| crystal | space group | system | experiment | theory | remark | result |
|---|---|---|---|---|---|---|
| Co₂HfSi₂ (100) | I4/mmm | 3.7 Å slab | - | GGA-PBEsol | - | average nearest-neighbor distance ⟨dNN⟩ 2.303 angstrom; separation of the film's two opposite outermost atomic planes 2.499 angstrom; shortest interatomic distance d_min 2.208 angstrom |
| B1 zirconium nitride (001) | - | 4.6 Å slab | ZrN (Fm-3m): work function 3.9 eV | DFT-LDA | - | electron work function 2.9 eV |
| SnGe₂SeTe₂ | Cm | - | - | GGA-PBE | - | lattice parameter along the a axis 14.17 angstrom; unit cell dimension b 4.232 angstrom; length of lattice vector c 6.097 angstrom; density 5.903 g/cm3; average nearest-neighbor distance ⟨dNN⟩ 2.816 angstrom; lattice angle β of the conventional cell 113.0 ° |
| Ba₂ZrSnO₆ | Fm3̄m | neutral vacant Ba site (VBa), supercell size: 40 atoms, reference: pure elements | - | MACE-MPA-0 (machine-learned potential) | - | formation enthalpy 7.5 eV |
| SnSSe (110) | I4₁md | 7.9 Å slab | - | GGA-PBEsol | - | average nearest-neighbor distance ⟨dNN⟩ 2.560 angstrom; separation of the film's two opposite outermost atomic planes 6.005 angstrom; shortest interatomic distance d_min 2.477 angstrom |
| O3-NaTiO₂ | R3̄m | - | - | PW91 | - | density of states N(E) averaged over approximately EF ± 0.4 eV 0.461 states/eV per atom; spin polarization ratio near the Fermi energy 28.97 %; maximum local spin moment 0.520 μB |
| SnSi₃ | P3m1 | - | - | GGA-PBE | - | average volume per atom 24 A^3/atom |
| beta-Y2Si2O7 | C2/m | (110) surface, 16.1 Å film | - | HSE06@PBE | - | EA 1.7 eV |
| Al3PN2 | Cmc21 | (110) surface, 10.1 Å film | - | PET-OMAD-S (machine-learned potential) | - | surface energy σ 1.4 J/m^2 |
| TaNbAl₆ | C2/m | Zn at the Al position (ZnAl) (next to 8 Al, 1 Nb and 3 Ta), 1-in-18 replacement | - | GGA-PBEsol | - | lattice parameter along the a axis 9.384 angstrom; unit cell dimension b 3.819 angstrom; length of lattice vector c 7.634 angstrom; average distance from the dopant site to its 12 nearest neighbors 2.799 angstrom; atomic volume change ΔΩ/Ω0 -0.257 % |
| magnesium oxide (110) | Fm3̄m | 6.0 Å slab | MgO (Fm-3m): electron affinity 0.85 eV | MS2 | - | EA 2.7 eV |
| Cu₆Te₂SSe₃ | P3m1 | - | - | GGA-PBEsol | - | average volume per atom 20 A^3/atom |
| antifluorite lithium sulfide (110) | Fm3̄m | 4.0 Å slab | - | HSE06@PBE | - | ionization potential (IP) 5.9 eV |
| Ga₂CO | P3m1 | - | - | GGA-PBE | without LO-TO splitting | ω_max(Γ) 632 cm⁻¹ |
| ZrTa2C3 | I4/mmm | - | - | GGA-PBEsol | - | formation energy per atom -0.8 eV/atom |
| Nb₃Au₂ | - | slab model of the (001) surface, approximately 8 Å thick | - | DFT-LDA | - | density of states N(E) averaged over approximately EF ± 0.2 eV 1.122 states/eV per atom |